Calculated properties

m-HfO₂, interstitial iron, charge +1, spin 3/2, about Ci symmetry, nucleus: O with 4 Hf at 2.16 to 2.26 Å, 3.11 Å from the atom with the most spin, mean of 2 alike
functional: DD-PBE0 on HSE06 geometries
remark: the sign means little, as η is near 1
C_Q(¹⁷O): 0.55 MHz

α-quartz SiO₂, niobium at the silicon position, charge 0, spin 1/2, about C2 symmetry, nucleus: O with 1 Si at 1.61 Å and 1 Nb at 1.90 Å, 1.9 Å from the atom with the most spin, mean of 2 alike
functional: r2SCAN on HSE06 geometries
C_Q(¹⁷O): -2.68 MHz
N↑ − N↓ in the atom's Voronoi cell: 0.049 electrons